According to PW91, a Hf atom occupying a Ca lattice site in CaMg2 in #194 (on 1 of 12 sublattice sites) has a mean density of states in a window of roughly ±0.4 eV centred on E_F of 0.707 states/eV per atom.
According to GGA-PBE, ordered YAl2.5In0.5 in #139 has a mean density of states in a window of roughly ±0.4 eV centred on E_F of 0.357 states/eV per atom, an isotropic shear modulus μ (Hill approximation) of 55.74 GPa, a polycrystalline Young's modulus (Hill) of 132.4 GPa, an ω_max(Γ) of the simulation cell of 278.6 cm⁻¹, an alloy formation enthalpy from the Pm-3m parent compounds YAl3 and YIn3 of 32.80 meV/atom and a ν_VRH of 0.188.
According to RPBE, an As atom occupying a Ge lattice site (site 2 of 4) in Si8CGe7 in #38 (14.3% As substitution) has a mean density of states in a window of roughly ±0.4 eV centred on E_F of 0.142 states/eV per atom.
According to r²SCAN, a Bi atom occupying a Ta lattice site in Ta3CN2 in #155 (on 1 of 12 sublattice sites) has a mean density of states in a window of roughly ±0.4 eV centred on E_F of 0.272 states/eV per atom.
According to GGA-PBE, a neutral Si-site vacancy (next to 3 Hf, 9 Si, 1 Ti and 1 W) in Hf2TiWSi8 in #21 (periodic cell with 24 atoms) has a mean density of states in a window of roughly ±0.4 eV centred on E_F of 0.369 states/eV per atom.
At the PBEsol+D3(BJ) level, SiC in #5 shows a mean density of states in a window of roughly ±0.4 eV centred on E_F of 0.196 states/eV per atom.
At the GGA-PBE level, violarite (FeNi2S4) shows a mean density of states in a window of roughly ±0.4 eV centred on E_F of 0.546 states/eV per atom.
At the r²SCAN level, Mo3B2 in P4/mbm shows a mean density of states in a window of roughly ±0.4 eV centred on E_F of 0.494 states/eV per atom.
At the GGA-PBE level, TaTiC2 in P4/mmm shows a mean density of states in a window of roughly ±0.4 eV centred on E_F of 0.303 states/eV per atom.
According to optB88-vdW, CoCuAl2 in #123 has a mean density of states in a window of roughly ±0.4 eV centred on E_F of 0.437 states/eV per atom.
According to r2SCAN+rVV10, a Pd atom occupying a Pt lattice site (4-fold site) in LaPt2Si2 in #129 (12.5% Pd substitution) has a mean density of states in a window of roughly ±0.4 eV centred on E_F of 0.449 states/eV per atom.
At the optB86b-vdW level, TiTaSi4 in #22 shows a mean density of states in a window of roughly ±0.4 eV centred on E_F of 0.281 states/eV per atom.
At the revPBE level, NbW3O8 in #21 shows a mean density of states in a window of roughly ±0.4 eV centred on E_F of 0.285 states/eV per atom and an alloy formation enthalpy from the I41/amd parent compounds NbO2 and WO2 of -12.43 meV/atom.
At the GGA-PBE level, Si2CGe in #156 shows a mean density of states in a window of roughly ±0.4 eV centred on E_F of 0.183 states/eV per atom.
According to GGA-PBE, Ga3AsSb2 in #156 (remark: doubtful) has a mean density of states in a window of roughly ±0.4 eV centred on E_F of 0.045 states/eV per atom.
According to DFT-LDA, a neutral Au vacancy (next to 3 Ag, 6 Au and 2 In) in Au3AgIn in P3m1 (30-atom cell) has a mean density of states in a window of roughly ±0.4 eV centred on E_F of 0.295 states/eV per atom.